Computed values

At the HSE06 level, the (110) face of Pt3Ag5 intermetallic (space group P4/mmm) (7.9 Å thick) (remark: doubtful: it includes the strain energy of another functional's geometry) shows an E_surf of 1.16 J m⁻². At the rVV10 level, a neutral Al vacancy (VAl) (site 3 of 4) in BaCa3Al8 intermetallic (space group R3m) (48-atom cell, chemical potentials of the pure elements) (remark: doubtful: it includes the strain energy of another functional's geometry) shows a defect formation energy of 1.17 eV. At the PBEsol level, AlB4N4P (space group Cm) shows a ΔE_f of -0.87 eV per atom. According to PBEsol, Cu2ZrSTe2 (space group C2/m) (remark: doubtful: the gap is so narrow that the bands may be crossed or inverted) has a calculated direct gap E_g,dir of 0.305 eV. According to HSE06, LaYAl2 intermetallic (space group I4/mmm) has a calculated bandgap energy of 0.00 eV. At the r2SCAN level, Fe4Pt4Pd2Mn5Ni (space group P2/m) (remark: not the ground state; doubtful: it relaxed to a cell whose proportions differ from the given one's by over 8%) shows a net spin moment of 2.24 Bohr magnetons per atom. At the r2SCAN+D3(BJ) level, a Cd-for-Al substitution (CdAl) (site 2 of 4) in Al2SeTe (space group P3m1) (1-in-16 replacement) (remark: doubtful: the moment doesn't fit the electron count, so bands are partly filled on this k-mesh) shows a total spin moment m_s of the cell of 0.556 μ_B and a maximum local spin moment of 0.028 μ_B. According to LDA, the (001) surface of NaSO4 (space group P-1) (5.8 Å film) has an electron affinity of 2.82 eV. At the r2SCAN level, Sn substituting for Fe (next to 8 Fe) in Fe11Si5 (space group Pm-3m) (4.55% Sn) shows a density of states N(E) averaged over approximately E_F ± 0.4 eV of 0.602 states/eV per atom, an electron spin polarization in an energy window around E_F of 22.61 %, a total spin moment m_s of the cell of 21.21 μ_B and a maximum local spin moment of 2.920 μ_B. According to HSE06, niobium molybdenum titanium oxide (NbMoTi2O8) (space group C222) has a net spin moment of 0.25 Bohr magnetons per atom. At the HISS level, the (010) face of AgBrH3N (space group P21/m) (14.8 Å thick) shows an ionization potential of 6.43 eV. According to PBEsol, the (001) face of thallium mercury bromide (Tl2HgBr4) (space group C2/m) (22.2 Å thick) has an electron affinity of 3.87 eV. According to PBEsol, an Ag-for-W substitution (AgW) in tetragonal O3W (space group P4/ncc) (1-in-8 replacement) (remark: doubtful) has a substitutional energy of 13.29 eV. At the rev-vdW-DF2 level, a (110)-oriented slab of AsNZr2 (film thickness ~8 Å, {100}-oriented with respect to the parent cubic axes, P in place of the outermost As) shows a calculated bandgap energy of 0.00 eV. At the r2SCAN level, a Ge-for-Bi substitution (GeBi) in Ca5Bi3 intermetallic (space group P63/mcm) (1-in-12 replacement) shows a substitutional energy of 0.74 eV. According to r2SCAN+SOC, the (100) face of V5Mo7 intermetallic (space group C2/m) (6.5 Å thick) (remark: doubtful: it includes the strain energy of another functional's geometry) has an E_surf of 3.11 J m⁻². At the r2SCAN+SOC level, a Si-for-Sb substitution (SiSb) in barium magnesium tin antimonide (Ba2Mg4Sn3Sb) (space group P-4m2) (1-in-4 replacement) (remark: doubtful) shows a density of states N(E) averaged over approximately E_F ± 0.4 eV of 0.232 states/eV per atom. According to SevenNet-0 (machine-learned potential), iron palladium platinum telluride (Fe2PdPtTe8) (space group C2/m) has a G_H of 10.20 GPa, a Young's modulus (Voigt–Reuss–Hill average) of 28.38 GPa, a highest Γ-point phonon frequency of the simulation cell of 219.5 1/cm, an energy relative to the composition-weighted average of FePdTe4 and FePtTe4 in their P2/m forms of 2.334 meV/atom, an isotropic Poisson ratio (VRH) of 0.392 and an aggregate compressional wave velocity V_P of 2.655 km s⁻¹. According to r2SCAN, a neutral H vacancy (VH) (next to 6 Rb) in rubidium potassium hydride (Rb3KH4) (space group Pm-3m) (32-atom cell, chemical potentials of the pure elements) has a defect formation energy of 1.04 eV. At the mTASK level, the (100) face of barium silver aluminum selenide (BaAg2AlSe4) (space group I222) (10.4 Å thick) (remark: doubtful: a label or description may not fit the structure that was computed) shows a WF of 5.61 eV. At the HSE06 level, an I-for-Te substitution (ITe) in As3Sc4Te (space group Cmmm) (1-in-4 replacement) shows a density of states N(E) averaged over approximately E_F ± 0.4 eV of 0.265 states/eV per atom. At the vdW-DF3-opt2 level, the (010) face of gold germanide (Au3Ge2) (space group P-1) (21.0 Å thick) (remark: doubtful: it includes the strain energy of another functional's geometry) shows an E_surf of 0.73 J m⁻². At the LDA level, V3Sn intermetallic (space group P4/mmm) shows a density of states N(E) averaged over approximately E_F ± 0.4 eV of 1.006 states/eV per atom. At the PBEsol level, the (001) face of MnIr2Ni6 intermetallic (space group P-1) (10.8 Å thick) (remark: not the ground state) shows a WF of 4.67 eV.